First-principles data

second transition state in the aqueous oxidation of the Si-Si bond of Si(OH)2-Si on an edge of a ten-atom cage cut from silicon and capped with H, as on a (100) face (a cluster model of silicon) by HO2⁻, 3 further explicit waters, etchant at 1 mol/L, multistep oxidation; at this point: Si-O forms, Si-Si breaks, O-O breaks and H transfer by ωB97M-V/SMD//B3LYP-D4 => Wiberg bond index (WBI) for the Si-Si bond to the departing group 0.58, IAO charge on the central Si atom 1.31 e, partial charge on the leaving silicon from intrinsic atomic orbital analysis -0.10 e
first transition state in the aqueous cleavage of the Si-Si bond of Si(OH)F2-SiH3 (a cluster model of silicon) by HF2⁻, 3 further explicit waters, etchant at 1 mol/L, associative path; at this point: Si-F forms and H transfer by ωB97M-V/SMD//B3LYP-D4 => Wiberg bond index (WBI) for the Si-Si bond to the departing group 0.92, IAO charge on the central Si atom 1.61 e, partial charge on the leaving silicon from intrinsic atomic orbital analysis 0.34 e, WBI of the forming Si–F bond 0.17
first transition state in the aqueous cleavage of the Si-Si bond of SiH(SiH3)(OH)-SiH3 (a cluster model of silicon) by F⁻, 3 further explicit waters, etchant at 1 mol/L, associative path; at this point: Si-F forms by ωB97M-V/SMD//B3LYP-D4 => Wiberg bond index (WBI) for the Si-Si bond to the departing group 0.94, IAO charge on the central Si atom 0.76 e, partial charge on the leaving silicon from intrinsic atomic orbital analysis 0.34 e, WBI of the forming Si–F bond 0.20
second transition state in the aqueous oxidation of the Si-Si bond of Si(GeH3)(SiH3)(OH)-SiH3 (a cluster model of SiGe) by H2O2, 3 further explicit waters, etchant at 1 mol/L, multistep oxidation; at this point: Si-O forms, Si-Si breaks, O-O breaks and 2 H transfers by ωB97M-V/SMD//B3LYP-D4 => Wiberg bond index (WBI) for the Si-Si bond to the departing group 0.73, IAO charge on the central Si atom 0.81 e, partial charge on the leaving silicon from intrinsic atomic orbital analysis 0.34 e
the intermediate in the aqueous cleavage of the Si-Si bond of Si(SiH3)2F-SiH3 (a cluster model of silicon) by HF, 3 further explicit waters, etchant at 1 mol/L, associative path; at this point: adduct by ωB97M-V/SMD//B3LYP-D4 => Wiberg bond index (WBI) for the Si-Si bond to the departing group 0.97, IAO charge on the central Si atom 0.57 e, partial charge on the leaving silicon from intrinsic atomic orbital analysis 0.39 e
the intermediate in the aqueous oxidation of the Si-Si bond of SiH(OSiH3)2-SiH3 (a cluster model of silicon's native oxide) by H2O2, 3 further explicit waters, etchant at 1 mol/L, multistep oxidation; at this point: adduct by ωB97M-V/SMD//B3LYP-D4 => Wiberg bond index (WBI) for the Si-Si bond to the departing group 0.89, IAO charge on the central Si atom 1.19 e, partial charge on the leaving silicon from intrinsic atomic orbital analysis 0.30 e
the first transition state in the aqueous cleavage of the Si-Si bond of SiH(SiH3)2-SiH3 (a cluster model of silicon) by HF2⁻ with NH4⁺, 3 further explicit waters, etchant at 1 mol/L, its parts already together, associative path; at this point: Si-F forms by ωB97M-V/SMD//B3LYP-D4 => Wiberg bond index (WBI) for the Si-Si bond to the departing group 0.89, IAO charge on the central Si atom 0.24 e, partial charge on the leaving silicon from intrinsic atomic orbital analysis 0.25 e, WBI of the forming Si–F bond 0.16
the intermediate in the aqueous cleavage of the Si-Si bond of SiH(SiH3)2-SiH3 (a cluster model of silicon) by H2F3⁻, 3 further explicit waters, etchant at 1 mol/L, associative path; at this point: adduct by ωB97M-V/SMD//B3LYP-D4 => Wiberg bond index (WBI) for the Si-Si bond to the departing group 0.82, IAO charge on the central Si atom 0.32 e, partial charge on the leaving silicon from intrinsic atomic orbital analysis 0.19 e, Wiberg bond index of the newly formed Si–F bond 0.24
intermediate in the aqueous cleavage of the Si-Si bond of SiH-Si at a corner of a ten-atom cage cut from silicon and capped with H, as on a (111) face (a cluster model of silicon) by HF, 3 further explicit waters, etchant at 1 mol/L, associative path; at this point: adduct by ωB97M-V/SMD//B3LYP-D4 (remark: a structure keeps a stray imaginary mode) => Wiberg bond index (WBI) for the Si-Si bond to the departing group 0.96, IAO charge on the central Si atom 0.35 e, partial charge on the leaving silicon from intrinsic atomic orbital analysis 0.21 e, Wiberg bond index of the newly formed Si–F bond 0.24
second transition state in the aqueous oxidation of the Si-Si bond of SiH2(OH)-SiH2CH3 (a cluster model of carbon-doped silicon) by H2O2, 3 further explicit waters, etchant at 1 mol/L, multistep oxidation; at this point: Si-O forms, Si-Si breaks, O-O breaks and H transfer by ωB97M-V/SMD//B3LYP-D4 => Wiberg bond index (WBI) for the Si-Si bond to the departing group 0.76, IAO charge on the central Si atom 0.98 e, partial charge on the leaving silicon from intrinsic atomic orbital analysis 0.57 e
intermediate in the aqueous oxidation of the Si-Si bond of SiH2(OH)-Si(OH)3 (a cluster model of silicon) by peracetic acid, 3 further explicit waters, etchant at 1 mol/L, multistep oxidation; at this point: with the bond whole by ωB97M-V/SMD//B3LYP-D4 => Wiberg bond index (WBI) for the Si-Si bond to the departing group 0.78, IAO charge on the central Si atom 0.72 e, partial charge on the leaving silicon from intrinsic atomic orbital analysis 1.51 e
the first transition state in the aqueous cleavage of the Si-Si bond of Si(OH)3-SiH3 (a cluster model of silicon) by F⁻, 3 further explicit waters, etchant at 1 mol/L, associative path; at this point: Si-F forms by ωB97M-V/SMD//B3LYP-D4 => Wiberg bond index (WBI) for the Si-Si bond to the departing group 0.88, IAO charge on the central Si atom 1.55 e, partial charge on the leaving silicon from intrinsic atomic orbital analysis 0.27 e, WBI of the forming Si–F bond 0.24
the second transition state in the aqueous oxidation of the Si-Si bond of SiH(OSiH3)2-SiH3 (a cluster model of silicon's native oxide) by HO2⁻, 3 further explicit waters, etchant at 1 mol/L, multistep oxidation; at this point: Si-O forms, Si-Si breaks and O-O breaks by ωB97M-V/SMD//B3LYP-D4 => Wiberg bond index (WBI) for the Si-Si bond to the departing group 0.64, IAO charge on the central Si atom 1.34 e, partial charge on the leaving silicon from intrinsic atomic orbital analysis 0.30 e
second transition state in the aqueous oxidation of the Si-Si bond of SiH2-SiH2 in the ring SiH2(SiH2)3 (a cluster model of amorphous silicon) by peracetic acid, 3 further explicit waters, etchant at 1 mol/L, multistep oxidation; at this point: Si-O forms, Si-Si breaks, O-O breaks and 2 H transfers by ωB97M-V/SMD//B3LYP-D4 => Wiberg bond index (WBI) for the Si-Si bond to the departing group 0.77, IAO charge on the central Si atom 0.14 e, partial charge on the leaving silicon from intrinsic atomic orbital analysis 0.54 e, WBI of the forming Si–O bond 0.12
intermediate in the aqueous cleavage of the Si-Si bond of Si(OH)3-SiH3 (a cluster model of silicon) by HF2⁻, 1 further explicit water, etchant at 1 mol/L, associative path; at this point: adduct by ωB97M-V/SMD//B3LYP-D4 => Wiberg bond index (WBI) for the Si-Si bond to the departing group 0.87, IAO charge on the central Si atom 1.57 e, partial charge on the leaving silicon from intrinsic atomic orbital analysis 0.26 e, Wiberg bond index of the newly formed Si–F bond 0.45
second transition state in the aqueous cleavage of the Si-Si bond of Si(SiH3)2(OH)-SiH3 (a cluster model of silicon) by H2F3⁻, 3 further explicit waters, etchant at 1 mol/L, associative path; at this point: Si-Si breaks and H transfer by ωB97M-V/SMD//B3LYP-D4 => Wiberg bond index (WBI) for the Si-Si bond to the departing group 0.08, IAO charge on the central Si atom 1.10 e, partial charge on the leaving silicon from intrinsic atomic orbital analysis -0.29 e
aqueous Si(AsH2)(SiH3)(OH)-SiH3, before any attack on the bond shown by the dash by ωB97M-V/SMD//B3LYP-D4 => Wiberg bond index (WBI) for the Si-Si bond to the departing group 0.95, IAO charge on the central Si atom 0.63 e, partial charge on the leaving silicon from intrinsic atomic orbital analysis 0.35 e, ε_HOMO -8.806 eV, energy of the lowest unoccupied molecular orbital (which may be diffuse) 0.796 eV
first transition state in the aqueous oxidation of the Si-Si bond of Si(OH)2-Si on an edge of a ten-atom cage cut from silicon and capped with H, as on a (100) face (a cluster model of silicon) by HO2⁻, 3 further explicit waters, etchant at 1 mol/L, multistep oxidation; at this point: Si-O forms by ωB97M-V/SMD//B3LYP-D4 => Wiberg bond index (WBI) for the Si-Si bond to the departing group 0.83, IAO charge on the central Si atom 1.17 e, partial charge on the leaving silicon from intrinsic atomic orbital analysis -0.06 e, WBI of the forming Si–O bond 0.18
second transition state in the aqueous oxidation of the Si-Si bond of Si(SiH3)F2-SiH3 (a cluster model of silicon) by HO2⁻, 3 further explicit waters, etchant at 1 mol/L, multistep oxidation; at this point: Si-O forms and Si-O breaks by ωB97M-V/SMD//B3LYP-D4 => Wiberg bond index (WBI) for the Si-Si bond to the departing group 0.91, IAO charge on the central Si atom 1.13 e, partial charge on the leaving silicon from intrinsic atomic orbital analysis 0.38 e
first intermediate in the aqueous cleavage of the Si-Si bond of Si(SiH3)2(OH)-SiH3 (a cluster model of silicon) by two HF, 3 further explicit waters, etchant at 1 mol/L, its parts already together, associative path; at this point: adduct by ωB97M-V/SMD//B3LYP-D4 => Wiberg bond index (WBI) for the Si-Si bond to the departing group 0.83, IAO charge on the central Si atom 0.69 e, partial charge on the leaving silicon from intrinsic atomic orbital analysis 0.19 e, Wiberg bond index of the newly formed Si–F bond 0.28
second transition state in the aqueous cleavage of the Si-Si bond of Si(GeH3)2(OH)-SiH3 (a cluster model of SiGe) by F⁻, 3 further explicit waters, etchant at 1 mol/L, associative path; at this point: Si-Si breaks by ωB97M-V/SMD//B3LYP-D4 => Wiberg bond index (WBI) for the Si-Si bond to the departing group 0.07, IAO charge on the central Si atom 1.16 e, partial charge on the leaving silicon from intrinsic atomic orbital analysis -0.28 e
second transition state in the aqueous cleavage of the Si-Si bond of Si(AsH2)(SiH3)(OH)-SiH3 (a cluster model of silicon with arsenic) by OH⁻, 3 further explicit waters, etchant at 1 mol/L, associative path; at this point: Si-Si breaks by ωB97M-V/SMD//B3LYP-D4 => Wiberg bond index (WBI) for the Si-Si bond to the departing group 0.14, IAO charge on the central Si atom 1.11 e, partial charge on the leaving silicon from intrinsic atomic orbital analysis -0.28 e
first transition state in the aqueous cleavage of the Si-Si bond of Si(OH)F-Si on an edge of a ten-atom cage cut from silicon and capped with H, as on a (100) face (a cluster model of silicon) by water, 3 further explicit waters, in pure water, direct path with no adduct; at this point: Si-O forms, Si-Si breaks and 2 H transfers by ωB97M-V/SMD//B3LYP-D4 => Wiberg bond index (WBI) for the Si-Si bond to the departing group 0.28, IAO charge on the central Si atom 1.48 e, partial charge on the leaving silicon from intrinsic atomic orbital analysis -0.36 e, WBI of the forming Si–O bond 0.64
the first transition state in the aqueous oxidation of the Si-Si bond of SiHF2-SiH3 (a cluster model of silicon) by H2O2, 3 further explicit waters, etchant at 1 mol/L, multistep oxidation; at this point: Si-O forms and H transfer by ωB97M-V/SMD//B3LYP-D4 => Wiberg bond index (WBI) for the Si-Si bond to the departing group 0.91, IAO charge on the central Si atom 1.30 e, partial charge on the leaving silicon from intrinsic atomic orbital analysis 0.31 e, WBI of the forming Si–O bond 0.36